Task: estimate the DFT (PBEsol) result for ScCaNaF6 (P3).
Answer: formation enthalpy -3.67 eV per atom

Task: estimate the DFT (r2SCAN) result for La2ZnGe (Fm-3m).
Answer: formation enthalpy -0.59 eV per atom

Q: What does DFT (PBEsol) give for V2SrBa2O8 (R-3m)?
A: The formation enthalpy is -2.93 eV per atom.

Q: What does DFT (r2SCAN) give for TaVSi2P2 (P4mm)?
A: The formation enthalpy is -0.58 eV per atom.